Calculated properties

With r2SCAN meta-GGA, we obtain for a defect pair of tungsten-site niobium and the hydrogen interstitial in 2H-tungsten(IV) selenide (2H, expt. lattice, 0 charge state) (remark: such values missed their lab check, which had only other elements) an initial-state Se 3d core-level binding-energy shift relative to the perfect crystal, averaged over 4 atoms 2.4 Å from the defect center of -0.15 eV, an initial-state W 4f core-level binding-energy shift relative to the perfect crystal, averaged over 2 atoms 2.5 Å from the defect center of 0.29 eV, an initial-state Se 3d core-level binding-energy shift relative to the perfect crystal, averaged over 2 atoms 3.3 Å from the defect center of 0.14 eV, an initial-state Se 3d core-level binding-energy shift relative to the perfect crystal, averaged over 2 atoms 3.4 Å from the defect center of -0.24 eV, an initial-state W 4f core-level binding-energy shift relative to the perfect crystal, averaged over 2 atoms 3.4 Å from the defect center of -0.05 eV and an initial-state W 4f core-level binding-energy shift relative to the perfect crystal, averaged over 2 atoms 4.2 Å from the defect center of -0.10 eV.